Calculated properties

compound; space group; functional; result
Ag3ZrF8; Pm-3m; r²SCAN; "Ag-site Vzz -8.39 ×10²¹ V/m²; asymmetry parameter of the electric field gradient at Ag 0.00; Zr-site Vzz 0.00 ×10²¹ V/m²; F-site Vzz 3.89 ×10²¹ V/m²; asymmetry parameter of the electric field gradient at F 0.00"
Tl3NbSe4; I-43m; r2SCAN+rVV10; "Tl-site Vzz -12.8 ×10²¹ V/m²; asymmetry parameter of the electric field gradient at Tl 0.00; Nb-site Vzz 0.00 ×10²¹ V/m²; Se-site Vzz -5.42 ×10²¹ V/m²; asymmetry parameter of the electric field gradient at Se 0.00"
lithium pyrophosphate; C2/c; r²SCAN; "P-site Vzz 5.97 ×10²¹ V/m²; asymmetry parameter of the electric field gradient at P 0.21"
Ti4Sn2CN; P-3m1; r²SCAN; "Sn-site Vzz -28.6 ×10²¹ V/m²; asymmetry parameter of the electric field gradient at Sn 0.00; C-site Vzz 0.13 ×10²¹ V/m²; asymmetry parameter of the electric field gradient at C 0.00; N-site Vzz -0.35 ×10²¹ V/m²; asymmetry parameter of the electric field gradient at N 0.00"
TlCe(CO3)2; C2/c; r2SCAN+U; "Tl-site Vzz -4.46 ×10²¹ V/m²; asymmetry parameter of the electric field gradient at Tl 0.65; C-site Vzz 2.89 ×10²¹ V/m²; asymmetry parameter of the electric field gradient at C 0.20"
CsLuF4; Cmcm; r²SCAN; "Cs-site Vzz -7.27 ×10²¹ V/m²; asymmetry parameter of the electric field gradient at Cs 0.46; abs(CQ) for Cs 0.603 MHz; max. NQR freq. (Cs) 0.126 MHz; Lu-site Vzz -18.7 ×10²¹ V/m²; asymmetry parameter of the electric field gradient at Lu 0.04"
La2Pd3Al9; C2/c; r²SCAN; "La-site Vzz 0.85 ×10²¹ V/m²; asymmetry parameter of the electric field gradient at La 0.83; abs(CQ) for La 4.22 MHz; max. NQR freq. (La) 0.838 MHz"
MgHf2Pd2; P4/mbm; r²SCAN; "Mg-site Vzz 1.23 ×10²¹ V/m²; asymmetry parameter of the electric field gradient at Mg 0.00; abs(CQ) for Mg 5.94 MHz; max. NQR freq. (Mg) 1.78 MHz; Hf-site Vzz -14.7 ×10²¹ V/m²; asymmetry parameter of the electric field gradient at Hf 0.76"
Ca2Ni4GaGe3; P-4m2; r²SCAN; "Ca-site Vzz 0.80 ×10²¹ V/m²; asymmetry parameter of the electric field gradient at Ca 0.44; abs(CQ) for Ca 0.793 MHz; max. NQR freq. (Ca) 0.167 MHz; Ga-site Vzz -4.11 ×10²¹ V/m²; asymmetry parameter of the electric field gradient at Ga 0.00"
Ta2TeSe3; P-6m2; r2SCAN+rVV10; "Te-site Vzz -11.5 ×10²¹ V/m²; asymmetry parameter of the electric field gradient at Te 0.00"
Ti3CoIr2; Cmmm; r²SCAN; "Co-site Vzz 3.55 ×10²¹ V/m²; asymmetry parameter of the electric field gradient at Co 0.08; abs(CQ) for Co 36.0 MHz; max. NQR freq. (Co) 7.71 MHz"
Y2RuAuC; P4/mmm; r²SCAN; "C-site Vzz -3.67 ×10²¹ V/m²; asymmetry parameter of the electric field gradient at C 0.00"